Simulation summary

When the (Ti<sub>In</sub>–O<sub>i</sub>) defect complex in bixbyite In<sub>2</sub>O<sub>3</sub> in #206 (charge 0, spin 1/2, on the In site with 6 O at a mean 2.19 Å, about C1 symmetry, nucleus: In with 6 O at 2.12 to 2.20 Å, 3.76 Å from the atom with the most spin) is calculated with PBEsol on HSE06 geometries (remark: this charge is never the stable one; the isotropic part lacks core polarization), the indium-115 isotropic HFC constant is -42.6 MHz and the ¹¹⁵In dipolar hyperfine coupling T (A∥ = A<sub>iso</sub> + 2T) is 2.16 MHz.

When the point defect Zn<sub>In</sub> in ZnGaInO<sub>4</sub> in #10 (Ga and Zn ordered in rows, charge +1, spin 1, on the In site with 6 O at a mean 2.19 Å, about Cs symmetry, nucleus: In with 6 O at 2.16 to 2.23 Å, 3.86 Å from the atom with the most spin, mean of 2 alike) is calculated with r2SCAN on HSE06 geometries (remark: the isotropic part lacks core polarization), the indium-115 isotropic HFC constant is -20.7 MHz and the ¹¹⁵In dipolar hyperfine coupling T (A∥ = A<sub>iso</sub> + 2T) is -0.36 MHz.